{"compound": "monoclinic yttrium scandium aluminum nitride (YSc2Al3N6)", "space_group": "Cm", "method": "DFT (PBE)", "remark": "doubtful: the cell and its end members may not have kept one structure", "energy of mixing from YSc5N6 and YAl5N6 in the C2/m structure [meV/atom]": 92.68}